DFT results

formula & symmetry & method & density [g/cm³] & energy above competing phases [meV/atom] \\
\hline
AuHfTiO5 & P21/c & r²SCAN+U & 8.34 & 88 \\